La4Sn2O (I4/mmm), (100) surface, 4.8 Å film by DFT (r2SCAN) → mean distance to the nearest neighbour 2.831 Å, distance between the film's outermost nuclei 3.483 Å, shortest distance between two atoms 2.254 Å